Calculations on B19 VPt with MS-B86bl (remark: doubtful: it includes the strain energy of another functional's geometry) yield a formation energy per atom of -0.7 eV per atom.

With r²SCAN, we obtain for LiInO2 in #156 a mean atomic volume of 12 Å³ per atom.

With HSE06, we obtain for VW in #221 an electronic DOS in a window of about ±0.2 eV centered on the Fermi energy of 0.711 states/eV per atom, a mean carrier speed at the Fermi energy of 6.672 10⁵ m/s and a relative energy vs. the Cmmm polymorph of -15.36 meV atom⁻¹.

Calculations on CsK3Au2P2 in #6 with r2SCAN50 yield a computed minimum direct band gap of 3.451 eV.

With HSE06, we obtain for NaGaGe in P63/mmc a computed E_gap of 0.7 eV.

With r2SCAN+SOC, we obtain for YCdCu in #107 (on the lattice of YAgCu) an electronic DOS in a window of about ±0.2 eV centered on the Fermi energy of 0.511 states/eV per atom and a mean carrier speed at the Fermi energy of 4.430 10⁵ m/s.

With r²SCAN, we obtain for K2CdSiSe4 in I-42m (remark: doubtful) a directionally averaged hole effective mass (harmonic mean) of 1.429 m₀.

Calculations on Sr4PBiO in #107 with LAK (remark: doubtful: it includes the strain energy of another functional's geometry) yield a formation energy per atom of -1.6 eV per atom.

Calculations on Ir3Ga in #123 with SevenNet-l3i5 (machine-learned potential) yield a lowest optical phonon frequency at Γ (imaginary shown as negative) of 75.65 cm-1.

With rMS-RPBEl, we obtain for MgZn2Se2Te in #156 a formation energy per atom of -0.7 eV per atom.

With optB88-vdW, we obtain for CsScCdF6 in #149 a mean atomic volume of 19 Å³ per atom.

Calculations on MgCdZnTe3 in R3m with HSEsol yield a bulk elastic modulus of 44 GPa.

With r²SCAN, we obtain for Nb3Ga2 in #127 a lowest optical phonon frequency at Γ (imaginary shown as negative) of 105.4 cm-1.

With HSE06+BSE, we obtain for SnSH2 in Cm (on the lattice of GeSH2) a lowest direct exciton binding energy of 0.495 eV and a lowest bright exciton energy of 2.585 eV.

With PBEsol, we obtain for In2Al2SbAs3 in #8 a bulk elastic modulus of 59 GPa.

With PBE0-1/3, we obtain for SrSnSeO6 in P312 (remark: without LO-TO splitting) a top zone-centre optical mode of 734 cm-1.

Calculations on LiCaRuGa3 in #160 (-1.5% biaxial strain in the (0001) plane) with PBEsol+DMFT yield a largest lasting magnetic moment of any d shell in the paramagnetic regime of 0.127 μ_B, a maximum short-time (τ = 0) d-shell moment of 1.450 μ_B and a ratio of the quasiparticle effective mass to the band mass of 1.098.

With LAK, we obtain for Ga5NP3As in #160 (remark: doubtful: it includes the strain energy of another functional's geometry) a formation energy per atom of -0.4 eV per atom.

With PBEsol, we obtain for Li2InGaTe4 in I-42m a C13 of 21.75 GPa, a C33 of 36.50 GPa, a C44 of 11.01 GPa, a VRH Poisson's ratio of 0.329, a longitudinal sound velocity vl (polycrystalline) of 3.042 km s⁻¹ and a transverse elastic wave velocity in the polycrystal of 1.537 km s⁻¹.

With PET-OMat-S (machine-learned potential), we obtain for K2ZnCl4 in #139 (remark: without LO-TO splitting) a top zone-centre optical mode of 211 cm-1.

Calculations on Sc3Al2N5 in #166 with HSE06 yield a computed minimum direct band gap of 2.730 eV.

With LDA, we obtain for Zr6NiGa2 in #189 an electronic DOS in a window of about ±0.4 eV centered on the Fermi energy of 1.111 states/eV per atom.

With PBEsol, we obtain for ScCu5 in #216 a VRH Poisson's ratio of 0.340, a longitudinal sound velocity vl (polycrystalline) of 5.168 km s⁻¹, a transverse elastic wave velocity in the polycrystal of 2.545 km s⁻¹ and a ΘD (elastic) of 361.9 K.

With HSE06, we obtain for CaMg5Se6 in #12 (at 4 GPa) a computed E_gap of 3.1 eV.

With rVV10, we obtain for Mo3S5Te in #8 a lowest optical phonon frequency at Γ (imaginary shown as negative) of 131.9 cm-1.

Calculations on TaNbV2O10 in #38 with N12 yield a direction-averaged optical dielectric constant of 5.332 and a direction-averaged n(0) of 2.309.

Calculations on InGaTe2S in #8 with r2SCAN+rVV10 yield an electron band mass of 0.17 m₀.

With PET-OMat-S (machine-learned potential), we obtain for LaNi2Ga in P63/mmc a mean atomic volume of 18 Å³ per atom.

Calculations on TiTa4 in #166 (-1.2% biaxial strain in the (0001) plane) with LDA yield a computed E_gap of 0.0 eV.

With PBEsol, we obtain for LuZr3N4 in Pm-3m (remark: without LO-TO splitting) a top zone-centre optical mode of 523 cm-1.

With HSE06, we obtain for Ba2TlNbO6 in I4/m a formation energy per atom of -2.4 eV per atom.

With PBEsol+D3(BJ), we obtain for InGaS3 in #36 a mean atomic volume of 21 Å³ per atom.